Simulation summary

RaSnWO6 [P41] | DFT (r2SCAN) | formation enthalpy -2.4 eV per atom
tetragonal ZrFeCo<sub>4</sub>Al<sub>2</sub> [P4/mmm, tetragonal], (100)-oriented surface | DFT (r2SCAN) | surface energy γ 2.2 J/m²